Simulation summary

Q: What does r2SCAN meta-GGA give for hexagonal Ti4ZnAlN2 (space group P-6m2, #187)?
A: The imaginary part of the interband dielectric function at 3 eV is 14 and the imaginary part of the interband dielectric function at 5 eV is 11.

Q: What does r2SCAN meta-GGA give for tetragonal Hf2CoB2 (space group P4/mbm, #127)?
A: The imaginary part of the interband dielectric function at 3 eV is 18 and the imaginary part of the interband dielectric function at 5 eV is 9.5.

Q: What does r2SCAN meta-GGA give for orthorhombic Ti6AsN4 (space group Cmcm, #63)?
A: The imaginary part of the interband dielectric function at 3 eV is 8.3 and the imaginary part of the interband dielectric function at 5 eV is 6.4.

Task: estimate the r2SCAN meta-GGA result for Mg4HfNb3N8 (space group R-3m).
Answer: imaginary part of the interband dielectric function at 0.5 eV 20, imaginary part of the interband dielectric function at 0.75 eV 5.4, imaginary part of the interband dielectric function at 1 eV 1.7, imaginary part of the interband dielectric function at 1.25 eV 0.64, imaginary part of the interband dielectric function at 1.5 eV 0.29 and imaginary part of the interband dielectric function at 2 eV 0.22

Task: estimate the r2SCAN meta-GGA result for orthorhombic TaAl (space group Cmcm, #63).
Answer: imaginary part of the interband dielectric function at 3 eV 18 and imaginary part of the interband dielectric function at 5 eV 12

Q: What does r2SCAN meta-GGA give for HfNiRh2 (space group P4/mmm)?
A: The imaginary part of the interband dielectric function at 3 eV is 26 and the imaginary part of the interband dielectric function at 5 eV is 9.3.

Q: What does r2SCAN meta-GGA give for cubic Sc6Mg2N (space group Fm-3m, #225)?
A: The imaginary part of the interband dielectric function at 3 eV is 9.2 and the imaginary part of the interband dielectric function at 5 eV is 8.2.

Q: What does r2SCAN meta-GGA give for MgRh3Ga2 (space group P4/mmm)?
A: The imaginary part of the interband dielectric function at 3 eV is 12 and the imaginary part of the interband dielectric function at 5 eV is 5.1.

Q: What does r2SCAN meta-GGA give for Ti6AlAs2 (space group P-62m)?
A: The imaginary part of the interband dielectric function at 0.5 eV is 41, the imaginary part of the interband dielectric function at 0.75 eV is 41, the imaginary part of the interband dielectric function at 1 eV is 38, the imaginary part of the interband dielectric function at 1.25 eV is 46, the imaginary part of the interband dielectric function at 1.5 eV is 33 and the imaginary part of the interband dielectric function at 2 eV is 16.

Task: estimate the r2SCAN meta-GGA result for monoclinic MgZnGa3 (space group P21/m, #11).
Answer: imaginary part of the interband dielectric function at 3 eV 11 and imaginary part of the interband dielectric function at 5 eV 2.2

Q: What does r2SCAN meta-GGA give for TaO2 (space group Pbca)?
A: The imaginary part of the interband dielectric function at 3 eV is 5.6 and the imaginary part of the interband dielectric function at 5 eV is 2.5.

Task: estimate the r²SCAN+rVV10 result for monoclinic In5Bi2 (space group C2/m, #12).
Answer: imaginary part of the interband dielectric function at 3 eV 10 and imaginary part of the interband dielectric function at 5 eV 3.0

Q: What does r2SCAN meta-GGA give for tetragonal La2YZnO (space group P4/mmm, #123)?
A: The imaginary part of the interband dielectric function at 0.5 eV is 24, the imaginary part of the interband dielectric function at 0.75 eV is 28, the imaginary part of the interband dielectric function at 1 eV is 26, the imaginary part of the interband dielectric function at 1.25 eV is 24, the imaginary part of the interband dielectric function at 1.5 eV is 23 and the imaginary part of the interband dielectric function at 2 eV is 21.

Q: What does r2SCAN meta-GGA give for orthorhombic Y2CoB10 (space group Pbam, #55)?
A: The imaginary part of the interband dielectric function at 3 eV is 12 and the imaginary part of the interband dielectric function at 5 eV is 8.3.

Task: estimate the r2SCAN meta-GGA result for monoclinic Mg3Cu4Al2 (space group C2/m, #12).
Answer: imaginary part of the interband dielectric function at 0.5 eV 67, imaginary part of the interband dielectric function at 0.75 eV 59, imaginary part of the interband dielectric function at 1 eV 53, imaginary part of the interband dielectric function at 1.25 eV 43, imaginary part of the interband dielectric function at 1.5 eV 25 and imaginary part of the interband dielectric function at 2 eV 9.6

Q: What does r2SCAN meta-GGA give for tetragonal Sc4MgGa5 (space group P4/mmm, #123)?
A: The imaginary part of the interband dielectric function at 0.5 eV is 49, the imaginary part of the interband dielectric function at 0.75 eV is 40, the imaginary part of the interband dielectric function at 1 eV is 36, the imaginary part of the interband dielectric function at 1.25 eV is 40, the imaginary part of the interband dielectric function at 1.5 eV is 35 and the imaginary part of the interband dielectric function at 2 eV is 25.

Task: estimate the r2SCAN meta-GGA result for orthorhombic Ho2Pt (space group Pnma, #62).
Answer: imaginary part of the interband dielectric function at 3 eV 7.9 and imaginary part of the interband dielectric function at 5 eV 9.4

Q: What does r2SCAN meta-GGA give for orthorhombic PdCu5Ge2 (space group Pbam, #55)?
A: The imaginary part of the interband dielectric function at 3 eV is 7.8 and the imaginary part of the interband dielectric function at 5 eV is 7.7.

Task: estimate the r2SCAN meta-GGA result for orthorhombic LaPtAg (space group Cmcm, #63).
Answer: imaginary part of the interband dielectric function at 0.5 eV 29, imaginary part of the interband dielectric function at 0.75 eV 26, imaginary part of the interband dielectric function at 1 eV 26, imaginary part of the interband dielectric function at 1.25 eV 23, imaginary part of the interband dielectric function at 1.5 eV 17 and imaginary part of the interband dielectric function at 2 eV 15

Q: What does r2SCAN meta-GGA give for orthorhombic Ca8Rh3Pt2 (space group Cmmm, #65)?
A: The imaginary part of the interband dielectric function at 0.5 eV is 41, the imaginary part of the interband dielectric function at 0.75 eV is 34, the imaginary part of the interband dielectric function at 1 eV is 27, the imaginary part of the interband dielectric function at 1.25 eV is 23, the imaginary part of the interband dielectric function at 1.5 eV is 23 and the imaginary part of the interband dielectric function at 2 eV is 13.

Q: What does r2SCAN meta-GGA give for alpha-La3Al11?
A: The imaginary part of the interband dielectric function at 0.5 eV is 99, the imaginary part of the interband dielectric function at 0.75 eV is 71, the imaginary part of the interband dielectric function at 1 eV is 57, the imaginary part of the interband dielectric function at 1.25 eV is 44, the imaginary part of the interband dielectric function at 1.5 eV is 35 and the imaginary part of the interband dielectric function at 2 eV is 27.

Task: estimate the r2SCAN meta-GGA result for tetragonal Ru5GaAl4 (space group P4/mmm, #123).
Answer: imaginary part of the interband dielectric function at 0.5 eV 18, imaginary part of the interband dielectric function at 0.75 eV 5.5, imaginary part of the interband dielectric function at 1 eV 2.8, imaginary part of the interband dielectric function at 1.25 eV 1.8, imaginary part of the interband dielectric function at 1.5 eV 1.2 and imaginary part of the interband dielectric function at 2 eV 2.3

Task: estimate the r2SCAN meta-GGA result for orthorhombic ScMg2In (space group Amm2, #38).
Answer: imaginary part of the interband dielectric function at 0.5 eV 72, imaginary part of the interband dielectric function at 0.75 eV 39, imaginary part of the interband dielectric function at 1 eV 28, imaginary part of the interband dielectric function at 1.25 eV 29, imaginary part of the interband dielectric function at 1.5 eV 28 and imaginary part of the interband dielectric function at 2 eV 20

Q: What does r2SCAN meta-GGA give for YPd (space group Cmcm)?
A: The imaginary part of the interband dielectric function at 3 eV is 8.5 and the imaginary part of the interband dielectric function at 5 eV is 6.8.